Q: What does HSE06 give for tetragonal ordered Hf0.5Ti0.5O2 [I-4m2]?
A: The calculated band gap is 3.74 eV.
Experimentally, Hf0.5Ti0.5O2 (orthorhombic, Pbcn) has an optical gap of 3.42 eV (nanostructure, nanocrystalline sputtered film, allowed indirect transition, optical transmission).

Q: What does r²SCAN give for a (010)-oriented surface of orthorhombic TiNb2N3 [Cmcm] (7.6 Å thin film)?
A: The work function is 3.82 eV.

Task: estimate the PET-OMAD-S (machine-learned potential) result for tetragonal ScZr2C3 [I4/mmm].
Answer: shear modulus (Hill average) 120.5 GPa, Young's modulus (Hill average) 302.4 GPa, elastic constant C11 358.7 GPa, elastic constant C12 163.9 GPa, elastic constant C13 94.24 GPa and elastic constant C33 424.1 GPa

Task: estimate the GGA-PBEsol result for a (11-20)-oriented surface of trigonal HgAs2O6 [P-31m] (5.0 Å thin film).
Answer: electron affinity 4.65 eV

Q: What does revPBE+D3(BJ) give for the neutral Bi self-interstitial in monoclinic BiSb3Se3Te3 [Pm] (pure-element reservoirs, 40-atom supercell) (remark: doubtful: it includes the strain energy of another functional's geometry)?
A: The defect formation energy is 1.87 eV.

Q: What does PET-OMat-S (machine-learned potential) give for the (001) surface of α-cristobalite SiO2 [P41212] (5.3 Å film)?
A: The surface energy is 1.92 J/m2.
Measurements on SiO2 (amorphous) find a mean surface energy of 0.27 J/m² (surface enthalpy).

Task: estimate the MACE-MPA-0 (machine-learned potential) result for a (001)-oriented surface of gamma-LiAlO2 (14.1 Å thin film).
Answer: surface energy 1.54 J/m2

Q: What does HSE06 give for a neutral C vacancy (site 2 of 2) in graphite (C) [P63/mmc] (48-atom cell)?
A: The calculated gap between filled and empty levels is 0.000 eV.

Q: What does rev-vdW-DF2 give for a N atom occupying an O lattice site in tetragonal IrO2 [P42/mnm] (1-in-16 replacement)?
A: The density of states within about 0.4 eV of the Fermi level is 0.445 states/eV per atom.

Q: What does LAK give for a 2D slab of ordered Al0.5In0.5Te0.5Se0.5 (remark: doubtful)?
A: The electron affinity is 3.49 eV.

Task: estimate the mBJ result for SrCaTi2O6 [Fm-3m].
Answer: calculated band gap 2.92 eV

Q: What does PW91 give for a Ge atom occupying a Ga lattice site (site 2 of 4) in monoclinic Ga7P6As [Cm] (1-in-14 replacement)?
A: The calculated widest gap near the Fermi level is 0.771 eV and the calculated gap between filled and empty levels is 0.000 eV.

Task: estimate the MACE-MPA-0 (machine-learned potential) result for a (11-20)-oriented surface of trigonal LiCuSn2 [P-3m1] (8.5 Å thin film).
Answer: surface energy 0.57 J/m2

Task: estimate the PBE+D3(BJ) result for a (010)-oriented surface of monoclinic ordered GaAs0.5P0.5 [Cm] (5.9 Å thin film) (remark: doubtful: it includes the strain energy of another functional's geometry).
Answer: surface energy 0.86 J/m2

Task: estimate the GGA-PBE result for a (010)-oriented surface of monoclinic ordered Zr0.5Ti0.5Si [P21/m] (5.5 Å thin film).
Answer: work function 3.87 eV

Task: estimate the SevenNet-0 (machine-learned potential) result for In2AlGaO6 [R3].
Answer: transverse speed of sound in a polycrystal 3.271 km/s and elastic Debye temperature 488.9 K